{"compound": "Ag1 O4 Re1", "space_group": "I41/a, No. 88", "system": "(001) slab, slab thickness = 5.8 Å", "method": "r2SCAN", "ionisation energy [eV]": 7.33}